Calculated properties

When ZrNi2Cu (space group I4/mmm) is calculated with DFT-PBEsol (remark: without LO-TO splitting), the top zone-centre optical mode is 241 1/cm.
When Cu2GaAlSe2S2 (space group P1) is calculated with DFT-HSE06, the mean nearest-neighbour (NN) distance of sulfur for a coordination number of 4 is 2.305 angstrom.
We ran DFT-r2SCAN on MgSb4O8 (space group P-1) and found that its CBM effective mass is 1.33 m0.
We ran DFT-r2SCAN on beta-MoB (+0.8% biaxial strain in the (001) plane) (remark: without LO-TO splitting) and found that its top zone-centre optical mode is 705 1/cm.